1. amorphous SiO$_2$ with 4.1 OH per 100 Å² of surface, reaction C5H13O2Si* + H2O → C5H14O3Si + H* at a full inhibitor layer of trimethoxy(propyl)silane (bound by Si(nPr)(OMe)3 + H* → SiC5H13O2* + CH4O; 2.8 per nm²), 1.45 nm² supercell: HSE06-D3(BJ)//r2SCAN+rVV10 (remark: r2SCAN+rVV10 missed its lab check on layers' densities and losses; one patch of a glass that a learned potential made; the slab has a lower form) activation barrier (from the adsorbed state) 1.45 eV, transition-state energy (relative to the separated reactants) 1.08 eV, reaction energy (from the separated reactants to the adsorbed products) 0.31 eV, reaction energy (from the separated reactants to the separated products) 1.08 eV, desorption energy of the gaseous product 0.77 eV
2. H-covered Si(100)-(2×1) at 1 ML (one H per dimer atom), reaction Si-H* + SiMe3(NC4H8) → Si-SiMe3* + pyrrolidine (ligand exchange on a hydrogen-ended surface), 1.18 nm² surface cell: rev-vdW-DF2//r2SCAN+rVV10 (remark: not checked against measurements) activation barrier (from the adsorbed state) 1.15 eV, transition-state energy (relative to the separated reactants) 0.63 eV, reverse barrier (from the adsorbed products) 0.89 eV, overall barrier (largest rise from any state to a later one, desorption included) 1.15 eV